Crystal	Symmetry	System	Theory	Remark	Result
HfTiNi2Si8	P1	neutral Si vacancy (site 7 of 8), 36-atom cell	PBEsol	-	DOS within ~0.4 eV of EF 0.414 states/eV per atom
PdAgF4	No. 14	-	r2SCAN	-	DOS within ~0.4 eV of EF 0.355 states/eV per atom
Nb2W2Mo3C7	No. 156	point defect Ag_Mo (site 2 of 3), 16.7% Ag	HSE06	-	DOS within ~0.4 eV of EF 0.256 states/eV per atom
Ta2Nb3VC3	P3m1	-	r2SCAN-L	-	DOS within ~0.4 eV of EF 0.420 states/eV per atom
Ti2TaAg3Al6	No. 107	neutral point defect Ti_Ta, 48-atom cell	HISS	-	DOS within ~0.4 eV of EF 0.407 states/eV per atom
auricupride (AuCu3)	-	point defect In_Cu, 1 in 24	AM05	-	DOS within ~0.4 eV of EF 0.307 states/eV per atom
MgRuAs	No. 129	neutral point defect V_Ru, 24-atom cell	PBEsol	-	DOS within ~0.4 eV of EF 0.493 states/eV per atom
Hf12ZrAl3	No. 123	neutral point defect V_Hf (site 4 of 5), 32-atom cell	r2SCAN	-	DOS within ~0.4 eV of EF 0.964 states/eV per atom
Ti2Ru4PtAl3	No. 160	neutral point defect Pt_Ru (site 2 of 4), 30-atom cell	PBEsol	-	DOS within ~0.4 eV of EF 0.242 states/eV per atom
Hf4SiN3	No. 194	point defect S_N (site 1 of 2), 1 in 18	r2SCAN-L	doubtful: the k-mesh, or the interpolation on it, may be too coarse	DOS within ~0.4 eV of EF 0.371 states/eV per atom
UNi4Zn	F-43m	Cu substituting for Ni, 1 in 16	PBEsol	-	DOS within ~0.4 eV of EF 1.434 states/eV per atom
Co4SnSb12	No. 204	neutral point defect V_Sb, 34-atom cell	optB86b-vdW	-	DOS within ~0.4 eV of EF 0.289 states/eV per atom
NbCuAl2	P4/mmm	-	BEEF-vdW	-	DOS within ~0.4 eV of EF 0.287 states/eV per atom
In2GaP2As	No. 164	neutral point defect In_P, 24-atom cell	mBEEF	-	DOS within ~0.4 eV of EF 0.347 states/eV per atom
Ca2Zn4InGa3	P-4m2	-	HISS	-	DOS within ~0.4 eV of EF 0.264 states/eV per atom
3R-LiTiS2	R-3m	-	HSEsol	-	DOS within ~0.4 eV of EF 0.427 states/eV per atom
Sc3As2S	No. 15	-	TM	-	DOS within ~0.4 eV of EF 0.321 states/eV per atom
La8Ru3Pt2	No. 2	neutral point defect Pt_La (next to 2 Pt and 2 Ru), 26-atom cell	vdW-DF2	-	DOS within ~0.4 eV of EF 0.766 states/eV per atom
Cs2AgPbCl6	No. 87	neutral point defect Ag_Pb, 40-atom cell	HSE06	-	DOS within ~0.4 eV of EF 0.168 states/eV per atom
majindeite (Mg2Mo3O8)	-	point defect Sc_Mo, 1 in 6	PBEsol	doubtful: this method may have relaxed the cell to another structure than the given one	DOS within ~0.4 eV of EF 0.176 states/eV per atom
Ba7Bi3O2	No. 139	point defect Sn_Bi (9-fold site), 1 in 6	r2SCAN	-	DOS within ~0.4 eV of EF 0.349 states/eV per atom
Pt4Au5	No. 139	neutral point defect V_Au (next to 6 Au and 6 Pt), 27-atom cell	r2SCAN+rVV10+SOC	-	DOS within ~0.4 eV of EF 0.754 states/eV per atom
HfZrAl4	No. 216	point defect Nb_Zr, 1 in 4	HSE06	-	DOS within ~0.4 eV of EF 0.307 states/eV per atom
Nb2W3Si3C8	No. 156	point defect Ga_Si (site 1 of 3), 16.7% Ga	HSE06	-	DOS within ~0.4 eV of EF 0.316 states/eV per atom
Fe3Ge	No. 225	point defect Pt_Fe (next to 8 Fe), 4.17% Pt	TM	-	DOS within ~0.4 eV of EF 0.891 states/eV per atom; near-EF spin polarization -16.67 %; total magnetization of the cell 42.4 μ_B; largest atomic spin magnetic moment 2.462 μ_B
VW2B2	No. 127	point defect Ga_B, 1 in 12	r2SCAN+SOC	-	DOS within ~0.4 eV of EF 0.428 states/eV per atom
Zr2Ta2WC5	No. 12	point defect Hf_Zr, 1 in 6	r2SCAN+D3(BJ)	-	DOS within ~0.4 eV of EF 0.259 states/eV per atom
Fe7NiB4	No. 38	neutral point defect V_B, 36-atom cell	r2SCAN	-	DOS within ~0.4 eV of EF 0.494 states/eV per atom; near-EF spin polarization -41.99 %; total magnetization of the cell 51.26 μ_B; largest atomic spin magnetic moment 2.831 μ_B
La2NTe	No. 66	neutral point defect V_N, 32-atom cell	PBEsol	-	DOS within ~0.4 eV of EF 0.645 states/eV per atom
Mg4Ag3Ga	No. 123	point defect Sn_Mg (8-fold site), 1 in 16	TM	doubtful	DOS within ~0.4 eV of EF 0.326 states/eV per atom
MgIrP	No. 189	-	HSE06	-	DOS within ~0.4 eV of EF 0.151 states/eV per atom
Sr5Tl3	No. 69	point defect Cd_Tl (10-fold site), 1 in 12	r2SCAN	-	DOS within ~0.4 eV of EF 0.993 states/eV per atom